Computed values

AlN, complex formed by a nitrogen interstitial and zirconium incorporated on the aluminum sublattice, charge -1, spin 1/2, about C1 symmetry, nucleus: N with 4 Al at 1.82 to 1.96 Å, 4.5 Å from the atom with the most spin by HSE06 (remark: this charge is never the stable one) -> smallest-magnitude principal value of the ¹⁴N hyperfine tensor 12.3 MHz, intermediate-magnitude principal value of the ¹⁴N hyperfine tensor 12.5 MHz, A(¹⁴N) principal value (largest in magnitude) 21.6 MHz, core contribution to A_iso(¹⁴N) -2.78 MHz
GaN, rhenium incorporated on the gallium sublattice, charge +2, spin 1, about C3v symmetry, nucleus: N with 1 Re at 1.94 Å and 3 Ga at 2.03 Å, 1.94 Å from the atom with the most spin by HSE06 -> smallest-magnitude principal value of the ¹⁴N hyperfine tensor 0.51 MHz, intermediate-magnitude principal value of the ¹⁴N hyperfine tensor 0.51 MHz, A(¹⁴N) principal value (largest in magnitude) -4.69 MHz, core contribution to A_iso(¹⁴N) -1.97 MHz